First-principles data

Calculations on a pristine Si-O bond near the interface of a monoclinic HfO2(001) layer on amorphous SiO2 (0.6 Å into the amorphous SiO2 from interface 1, total charge 0, reaction: Si-O + HF → Si-F + H-O) with RPBE + transition-state theory with a kT/h prefactor (remark: one path at one site in one model; the bonds that change differ from those named; an end point may not be fully relaxed; not checked against measurements) yield a common logarithm of the forward rate coefficient in s⁻¹, with zero-point correction, at 125 °C of -9.7 and a common logarithm of the forward rate coefficient in s⁻¹, with zero-point correction, at 400 °C of -0.2.
With HISS + transition-state theory with a kT/h prefactor, we obtain for an O vacancy near the interface of amorphous HfO2 on monolayer MoS2 (3.1 Å into the amorphous HfO2 from interface 1, total charge +2, reaction: among the atoms of H in the O vacancy + H on a nearby anion, a step that breaks O-H and forms Hf-H, O-H and O-H) (remark: one path at one site in one model; a more direct path may be much lower; not checked against measurements) a common logarithm of the forward rate coefficient in s⁻¹, with zero-point correction, at 125 °C of -10.0, a common logarithm of the forward rate coefficient in s⁻¹, with zero-point correction, at 400 °C of -0.4, a zero-point-corrected log10 of the reverse reaction rate in s⁻¹ at 125 °C of -5.9 and a zero-point-corrected log10 of the reverse reaction rate in s⁻¹ at 400 °C of 2.0.
Calculations on a missing O atom near the interface of noncrystalline SiO2 with the β-Ga2O3(-201) surface (1.0 Å into the β-Ga2O3 from interface 1, total charge +2, reaction: H in the O vacancy + H on a nearby anion → the vacancy + H2) with HSE06 + transition-state theory with a kT/h prefactor (remark: one path at one site in one model; not checked against measurements) yield a common logarithm of the forward rate coefficient in s⁻¹, with zero-point correction, at 125 °C of -16.4 and a common logarithm of the forward rate coefficient in s⁻¹, with zero-point correction, at 400 °C of -4.2.
Calculations on an intact Si–O bond near the interface between SiO2 and 4H-SiC(11-20) (0.2 Å into the 4H-SiC from interface 1, total charge 0, reaction: Si-O + H2 → Si-H + H-O) with RPBE + transition-state theory with a kT/h prefactor (remark: one path at one site in one model; not checked against measurements) yield a common logarithm of the forward rate coefficient in s⁻¹, with zero-point correction, at 125 °C of -29.1, a common logarithm of the forward rate coefficient in s⁻¹, with zero-point correction, at 400 °C of -11.7, a zero-point-corrected log10 of the reverse reaction rate in s⁻¹ at 125 °C of -4.0 and a zero-point-corrected log10 of the reverse reaction rate in s⁻¹ at 400 °C of 3.2.
With HSE06 + transition-state theory with a kT/h prefactor, we obtain for a normal As-As bond close to the interface between Al2O3 and the As-terminated GaAs(001) surface (1.5 Å into the GaAs from interface 2, the lower As-terminated (001) face of GaAs against Al2O3, total charge 0, reaction: among the atoms of As-As + H2, a step that breaks As-As, As-H, As-H, O-Al and Al-H and forms As-H, As-H and As-H) (remark: one path at one site in one model; a more direct path may be much lower; an end point may not be fully relaxed; more than one step, with one saddle converged; r2SCAN's zero-point terms may not suit the hybrids; not checked against measurements) a common logarithm of the forward rate coefficient in s⁻¹, with zero-point correction, at 125 °C of 1.1, a common logarithm of the forward rate coefficient in s⁻¹, with zero-point correction, at 400 °C of 6.1, a zero-point-corrected log10 of the reverse reaction rate in s⁻¹ at 125 °C of -2.7 and a zero-point-corrected log10 of the reverse reaction rate in s⁻¹ at 400 °C of 3.9.
With RPBE + transition-state theory with a kT/h prefactor, we obtain for a Si dangling bond (backed by three O) near the interface of SiO2 on Si(001) (model 4) (3.3 Å into the amorphous SiO2 from interface 1, total charge 0, reaction: Si• + HF → Si-F + H) (remark: one path at one site in one model; the released atom ends up bonded, not free; the reactants have a lower arrangement; not checked against measurements) a common logarithm of the forward rate coefficient in s⁻¹, with zero-point correction, at 125 °C of 7.5 and a common logarithm of the forward rate coefficient in s⁻¹, with zero-point correction, at 400 °C of 10.0.
With r2SCAN + transition-state theory with a kT/h prefactor, we obtain for a regular Si–N bond in the interfacial region of Si4O5N2 on Si(001) (0.9 Å into the Si from interface 1, total charge 0, reaction: Si-N + H2 → Si-H + H-N) (remark: one path at one site in one model; not checked against measurements) a common logarithm of the forward rate coefficient in s⁻¹, with zero-point correction, at 125 °C of -4.6, a common logarithm of the forward rate coefficient in s⁻¹, with zero-point correction, at 400 °C of 2.8, a zero-point-corrected log10 of the reverse reaction rate in s⁻¹ at 125 °C of -13.1 and a zero-point-corrected log10 of the reverse reaction rate in s⁻¹ at 400 °C of -2.2.
Calculations on a Ge dangling bond (backed by three Ge) near the interface of HfO2 on Ge(001) (0.7 Å into the Ge from interface 2, the lower (001) face of Ge against HfO2, total charge +1, reaction: Ge-H → bare Ge + H in a nearby bond) with HISS + transition-state theory with a kT/h prefactor (remark: one path at one site in one model; an end point may not be fully relaxed; a carrier stays in the bands, so the reacting atoms have another charge; not checked against measurements) yield a common logarithm of the forward rate coefficient in s⁻¹, with zero-point correction, at 125 °C of -10.6 and a common logarithm of the forward rate coefficient in s⁻¹, with zero-point correction, at 400 °C of -0.8.
With RPBE + transition-state theory with a kT/h prefactor, we obtain for a Si dangling bond (backed by two Si and one Ge, a model of the Pb1 centre) near the interface of SiO2 on fully strained Si0.75Ge0.25(001) (a_∥ = a_Si) (1.0 Å into the Si0.75Ge0.25 from interface 1, total charge 0, reaction: Si-H + HCl → Si-Cl + H2) (remark: one path at one site in one model; not checked against measurements) a common logarithm of the forward rate coefficient in s⁻¹, with zero-point correction, at 125 °C of 0.1, a common logarithm of the forward rate coefficient in s⁻¹, with zero-point correction, at 400 °C of 5.6, a zero-point-corrected log10 of the reverse reaction rate in s⁻¹ at 125 °C of 3.3 and a zero-point-corrected log10 of the reverse reaction rate in s⁻¹ at 400 °C of 7.4.
With RPBE + transition-state theory with a kT/h prefactor, we obtain for a near-interface Ge dangling bond with two Si and one Ge back-bonds at SiO2 on strain-relaxed Si0.5Ge0.5(001) (0.9 Å into the Si0.5Ge0.5 from interface 1, total charge 0, reaction: Ge-H + H2O → Ge-OH + H2) (remark: one path at one site in one model; not checked against measurements) a common logarithm of the forward rate coefficient in s⁻¹, with zero-point correction, at 125 °C of -11.9, a common logarithm of the forward rate coefficient in s⁻¹, with zero-point correction, at 400 °C of -1.5, a zero-point-corrected log10 of the reverse reaction rate in s⁻¹ at 125 °C of 3.5 and a zero-point-corrected log10 of the reverse reaction rate in s⁻¹ at 400 °C of 7.6.
Calculations on V_O defect in the interface region of a-ZrO2 on a-Al2O3 (0.9 Å into the amorphous Al2O3 from interface 1, total charge +2, reaction: H in the O vacancy + H on a nearby anion → the vacancy + H2) with HISS + transition-state theory with a kT/h prefactor (remark: one path at one site in one model; an end point may not be fully relaxed; may include a change elsewhere in the stack; not checked against measurements) yield a common logarithm of the forward rate coefficient in s⁻¹, with zero-point correction, at 125 °C of 3.2 and a common logarithm of the forward rate coefficient in s⁻¹, with zero-point correction, at 400 °C of 7.4.